Simulation summary

TASK gives Zn2PtPd2O8 (C2/m, monoclinic) an onset of strong absorption (10 per μm) of 2.100 eV, a reflectance at 589 nm of 29.33 %, a refractive index at 589 nm of 3.288, an extinction coefficient at 589 nm of 0.474, a refractive index at 193 nm of 1.193 and an extinction coefficient at 193 nm of 1.792. HSE06+D3(BJ) gives sulfur trioxide (P2_1/c, monoclinic) (+6.75% shear strain between [001] and [010]) an onset of strong absorption (10 per μm) of 8.468 eV, a reflectance at 589 nm of 5.796 %, a refractive index at 589 nm of 1.634, an extinction coefficient at 589 nm of 0.000, a refractive index at 193 nm of 1.802 and an extinction coefficient at 193 nm of 0.000. r2SCAN predicts that K2Cu2TiSe4 (C222) has an onset of strong absorption (10 per μm) of 2.220 eV, a reflectance at 589 nm of 28.13 %, a refractive index at 589 nm of 3.219, an extinction coefficient at 589 nm of 0.338, a refractive index at 193 nm of 2.051 and an extinction coefficient at 193 nm of 1.238. HSE06 gives GaCuOS (P2_1/c, monoclinic) an onset of strong absorption (10 per μm) of 3.025 eV, a reflectance at 589 nm of 16.46 %, a refractive index at 589 nm of 2.355, an extinction coefficient at 589 nm of 0.142, a refractive index at 193 nm of 2.225 and an extinction coefficient at 193 nm of 0.948. GW (G₀W₀@HSE06) gives ordered Ba0.5Sr0.5O2 (C2/m, monoclinic) (at 16 GPa) an onset of strong absorption (10 per μm) of 8.957 eV, a reflectance at 589 nm of 9.081 %, a refractive index at 589 nm of 1.863, an extinction coefficient at 589 nm of 0.000, a refractive index at 193 nm of 2.116 and an extinction coefficient at 193 nm of 0.034. HSE06 predicts that Mg3Al2P4 (C2/c) (at 6 GPa) has an onset of strong absorption (10 per μm) of 3.412 eV, a reflectance at 589 nm of 26.22 %, a refractive index at 589 nm of 3.099, an extinction coefficient at 589 nm of 0.001, a refractive index at 193 nm of 2.033 and an extinction coefficient at 193 nm of 2.961. HSE06 gives Ge2TeS3 (C2) (+1% uniaxial strain along [010]) an onset of strong absorption (10 per μm) of 3.214 eV, a reflectance at 589 nm of 19.56 %, a refractive index at 589 nm of 2.586, an extinction coefficient at 589 nm of 0.000, a refractive index at 193 nm of 2.030 and an extinction coefficient at 193 nm of 1.749. DSH gives α-PbO2-type tin dioxide (Pbcn, orthorhombic) (-4.5% biaxial strain in the (100) plane, other dimensions held) an onset of strong absorption (10 per μm) of 6.659 eV, a reflectance at 589 nm of 8.416 %, a refractive index at 589 nm of 1.817, an extinction coefficient at 589 nm of 0.000, a refractive index at 193 nm of 2.064 and an extinction coefficient at 193 nm of 0.128. Experimentally, unstrained SnO2 (tetragonal, P42/mnm) has a refractive index of 1.997 (293 K).